β-N4Si3 (space group P63/m), Ti_Si-Ge_Si, charge 0, atom: N with 1 Si at 1.71 Å, 1 Ge at 1.82 Å and 1 Ti at 1.87 Å, 1.8 Å from the defect by PBEsol ΔSCF on r²SCAN geometries (remark: such values missed their lab check) => N 1s core-level shift relative to the same site in the perfect crystal -0.38 eV, N 1s core-level shift with respect to the site-averaged pristine bulk value -0.29 eV
HfO2(-111) (monoclinic, fluorinated, F coverage 18.3 nm⁻²), N atom (bonded to 2 C and Ta; N-C 1.45 Å, N-Ta 2.04 Å) of intact adsorbed Ta(NMe2)5, surface coverage 0.76 nm⁻² by PBEsol ΔSCF on r²SCAN+rVV10 geometries (remark: not checked against measurements; the surface is metastable, as it has a lower form; a bond of the surface opens) => N 1s binding energy shift with respect to N bonded to 2 C and Ta in gaseous pentakis(dimethylamido)tantalum, average of 5 such atoms 2.91 eV